Simulation summary

Within r2SCAN+rVV10, an antiparallel bilayer of GaSe-type AlSe on SnS2 in AbC CbbC stacking (site order bottom to top, uppercase = anion, coherently strained layers) (remark: not checked against measurements) is found to have an energy relative to AbC AccA stacking of 68.04 meV per unit cell, an interlayer separation measured between the facing planes of atoms of 3.864 Å and a potential step ΔV (upper minus lower vacuum) of 16.6 mV.

Within r2SCAN+rVV10, a bilayer of GaSe-type GaInS2 (S-Ga-In-S from the bottom) on SnSe2 in AbC CbbC stacking (sites lettered from the bottom, anions in capitals, strained to a common lattice) (remark: not checked against measurements) is found to have an energy relative to AbC AccA stacking of 71.11 meV per unit cell, an interlayer separation measured between the facing planes of atoms of 3.830 Å and a potential step ΔV (upper minus lower vacuum) of -289.3 mV.

Within HSE06-D3(BJ) on r2SCAN+rVV10 geometries, a bilayer of GaSe-type Ga2SeTe (Se-Ga-Ga-Te from the bottom) on SnSe2 in AbC BaaB stacking (site order bottom to top, uppercase = anion, coherently strained layers) (remark: not checked against measurements; sensitive to the layer spacing, which this method didn't relax) is found to have an energy relative to AbC AccA stacking of -0.92 meV per unit cell.

a bilayer of GaSe-type GaInS2 (S-In-Ga-S from the bottom) on SnS2 midway between AbC AccA and AbC BaaB stacking (site order bottom to top, uppercase = anion, coherently strained layers) was studied in r2SCAN+rVV10 (remark: not checked against measurements), where its energy relative to AbC AccA stacking equals 17.50 meV per unit cell, its interlayer separation measured between the facing planes of atoms equals 3.202 Å and its potential step ΔV (upper minus lower vacuum) equals 431.0 mV.

Within rev-vdW-DF2, a bilayer of GaSe-type Ga2SeTe (Se-Ga-Ga-Te from the bottom) on ZrSe2 in AbC BaaB stacking (site order bottom to top, uppercase = anion, coherently strained layers) (remark: not checked against measurements; rough, as the gap is nearly or fully closed; sensitive to the choice of valence shells) is found to have an energy relative to AbC AccA stacking of 13.42 meV per unit cell and an interlayer separation measured between the facing planes of atoms of 3.146 Å.

Within DFT (LDA), an antiparallel bilayer of GaSe-type AlSe on ZrS2 midway between AbC AccA and AbC BaaB stacking (site order bottom to top, uppercase = anion, coherently strained layers) (remark: not checked against measurements) is found to have an energy relative to AbC AccA stacking of 22.14 meV per unit cell, an interlayer separation measured between the facing planes of atoms of 3.092 Å and a potential step ΔV (upper minus lower vacuum) of 129.1 mV.

a bilayer of GaSe-type GaInSe2 (Se-In-Ga-Se from the bottom) on SnSe2 with its upper layer shifted 5/12 of the cell's long diagonal from AbC CbbC stacking (notation read upward, anions as capital letters, coherently strained to a shared lattice, AbC-AccA at 1/3) was studied in r2SCAN+rVV10 (remark: not checked against measurements), where its energy relative to AbC AccA stacking equals 9.72 meV per unit cell, its interlayer separation measured between the facing planes of atoms equals 3.231 Å and its potential step ΔV (upper minus lower vacuum) equals 321.4 mV.